Calculated properties

gaseous CN, name: cyano radical by ωB97X-D3(BJ) => C-N distance 1.161 Å
reactant-side complex (C6H5NH2 + Si(OCH3)(OSiH3)3 → Si(OH)(OSiH3)3 + C6H5NHCH3, gas phase), singlet; second reactant: a molecular model of a methoxy group; surface modeled: silica by ωB97X-D3(BJ) => C-N distance (bond that the reaction forms) 4.21 Å, C-N Mayer bond order (bond that the reaction forms) 0.00